{"compound": "P2S7ScTl", "space_group": "C2, #5", "method": "HSE06", "calculated band gap [eV]": 2.91}
{"compound": "Pd2ScY3", "space_group": "Immm, #71", "method": "r2SCAN", "calculated band gap [eV]": 0.00}
{"compound": "MnN3Th2", "space_group": "Immm, #71", "method": "HSE06", "calculated band gap [eV]": 0.00}
{"compound": "CdLiPSe4", "space_group": "I-4, #82", "method": "HSE06", "calculated band gap [eV]": 2.76}
{"compound": "Sn6As2Te3Se", "space_group": "C2/m", "method": "HSE06", "calculated band gap [eV]": 0.00}
{"compound": "K2AuInCl6", "space_group": "P1", "method": "HSE06", "calculated band gap [eV]": 4.02}
{"compound": "C21H13ClO", "space_group": "P-1, #2", "method": "HSE06", "calculated band gap [eV]": 2.62}
{"compound": "BaLa4S6", "space_group": "Cmcm, #63", "method": "HSE06", "calculated band gap [eV]": 0.00}
{"compound": "BiFS", "space_group": "P3m1, #156", "method": "HSE06", "calculated band gap [eV]": 2.12}
{"compound": "BaCuO6Te", "space_group": "P312, #149", "method": "HSE06", "calculated band gap [eV]": 1.62}
{"compound": "K2AlF5·H2O", "space_group": "Cmcm, #63", "method": "HSE06", "calculated band gap [eV]": 8.35}
{"compound": "Eu2I3SbSr", "space_group": "P4/mmm, #123", "method": "HSE06", "calculated band gap [eV]": 1.08}
{"compound": "FeMnPd4", "space_group": "Cmmm, #65", "method": "r2SCAN", "calculated band gap [eV]": 0.00}
{"compound": "nickel pyrovanadate (Ni2V2O7)", "space_group": "C2/m, #12", "method": "HSE06", "calculated band gap [eV]": 3.23}
{"compound": "YbRu2O6", "space_group": "P-31m", "method": "HSE06", "calculated band gap [eV]": 1.02}
{"compound": "C12H20Ge2O2", "space_group": "P21/c", "method": "HSE06", "calculated band gap [eV]": 2.64}
{"compound": "Br5ClHfTl2", "space_group": "I4mm, #107", "method": "HSE06", "calculated band gap [eV]": 4.06}
{"compound": "CsGdS2", "space_group": "P6_3/mmc, #194", "method": "HSE06", "calculated band gap [eV]": 3.12}
{"compound": "C4H4ClNOS", "space_group": "P2_1/c, #14", "method": "HSE06", "calculated band gap [eV]": 4.16}
{"compound": "BN", "space_group": "Fmm2", "observed": "BN (phase not stated): band gap 6.4 eV (300 K, indirect)", "method": "GW (G0W0@r2SCAN)", "calculated band gap [eV]": 5.47}
{"compound": "cesium silver antimony iodide double perovskite", "method": "r2SCAN+rVV10", "calculated band gap [eV]": 0.52}
{"compound": "ordered Ga0.875Al0.125As", "space_group": "F-43m, #216", "method": "HSE06", "calculated band gap [eV]": 1.46}
{"compound": "FFrI2", "space_group": "P4/mmm, #123", "method": "HSE06", "calculated band gap [eV]": 2.16}
{"compound": "Ag2C4N4S4Zn", "space_group": "C2/c, #15", "method": "r2SCAN", "calculated band gap [eV]": 3.45}
{"compound": "CoLaNiP2", "space_group": "I-4m2, #119", "method": "HSE06", "calculated band gap [eV]": 0.00}
{"compound": "FrKO3Sn", "space_group": "C2/c, #15", "method": "HSE06", "calculated band gap [eV]": 3.46}
{"compound": "AuPd4V", "space_group": "Pmmm, #47", "method": "r2SCAN", "calculated band gap [eV]": 0.00}
{"compound": "C30H22N4O8", "space_group": "P-1, #2", "method": "HSE06", "calculated band gap [eV]": 3.56}
{"compound": "CaY2PtO6", "space_group": "P21/c", "method": "HSE06", "calculated band gap [eV]": 3.98}
{"compound": "Br6CaKNp", "space_group": "P-31c, #163", "method": "HSE06", "calculated band gap [eV]": 3.85}
{"compound": "CsIrTe2", "space_group": "R3m, #160", "method": "HSE06", "calculated band gap [eV]": 1.63}
{"compound": "PbGd2I2", "space_group": "P-3m1", "method": "HSE06", "calculated band gap [eV]": 0.29}